DFT results

[PBE+D3(BJ)] NaLiS₂ in P3m1, No. 156: mean electron mass = 0.49 electron masses
[PBEsol+D3(BJ)] In₂GaAlO₆ in R3, No. 146: mean electron mass = 0.21 electron masses
[LDA] CsRbSnCl6 in F-43m: mean electron mass = 0.49 electron masses
[PBEsol] Ca₃MgCdO₅ in Imm2, No. 44: mean electron mass = 0.37 electron masses
[PBE+D3(BJ)] rhombohedral Bi₂Se₃, two-dimensional crystal, layer count 2: mean electron mass = 0.10 electron masses
[AM05] SnGeTi2O8 in Pmmm: mean electron mass = 0.42 electron masses
[PBE] Mo₂Se₃Te in Pmc2₁, No. 26 (remark: doubtful): mean electron mass = 0.52 electron masses
[r²SCAN] B₂NP in R3m, No. 160: mean electron mass = 0.40 electron masses
[PBE] Y3LuAl2O9 in P31m: mean electron mass = 0.41 electron masses
[PBEsol] MgZn₄S₅ in I-4, No. 82: mean electron mass = 0.19 electron masses
[PBEsol] Mg3TeSe2 in Cmc21: mean electron mass = 0.18 electron masses
[PBEsol] SnPbSi₃Ge₅ in P1, No. 1 (remark: doubtful: the gap is so narrow that the bands may be inverted): mean electron mass = 0.11 electron masses
[LAK] Cs3As2I9 in P-3m1: mean electron mass = 0.25 electron masses
[optB88-vdW] MoSSe in Imm2, sheet, 1 layer: mean electron mass = 0.58 electron masses
[PBEsol] Bi4Sb2Te9, sheet: mean electron mass = 0.09 electron masses
[PBEsol] LiY₃S₃Se₂ in P-62m, No. 189: mean electron mass = 0.55 electron masses